Computed values

* gas-phase dissociative electron attachment e⁻ + SiH2Et2 → SiH2Et⁻ + C2H5: r2SCAN-D4//ωB97X-D3(BJ) (remark: not checked against measurements) thermodynamic energy threshold E_thr at 0 K 2.22 eV
* gas-phase reaction SiCl3(OMe) → SiHCl3 + HCHO: transition-state theory on ωB97M(2)//PBE0-D3(BJ) (remark: not checked against measurements) log10 k∞ (s⁻¹) at 200 °C -25.5, log10 k∞ (s⁻¹) at 300 °C -18.8, log10 k∞ (s⁻¹) at 400 °C -14.1